First-principles data

G0W0+BSE predicts that Al3GaMg2O8 [#160] has a BSE refractive index at 589 nm of 1.764.
HSE06+BSE gives CdHfO3 [R-3] a BSE refractive index at 589 nm of 2.185.
G0W0+BSE predicts that Hf2In2O7 [#12] (same cell size and shape as Ga2Hf2O7) has a BSE refractive index at 589 nm of 2.152.
HSE06+BSE predicts that AlGa2B2N5 [#160] has a BSE refractive index at 589 nm of 2.312.
G0W0+BSE predicts that Mg2Hf2SnO8 [C2/m] has a BSE refractive index at 589 nm of 1.956.
G0W0+BSE predicts that ordered Ge1.5Si1.5N4 [#146] (ε_[0001] = -3%, uniaxial) has a BSE refractive index at 589 nm of 2.166.
HSE06+BSE predicts that ScYGe2O7 [#5] has a BSE refractive index at 589 nm of 1.974.
HSE06+BSE predicts that Y4Ba3O9 [#146] has a BSE refractive index at 589 nm of 2.087.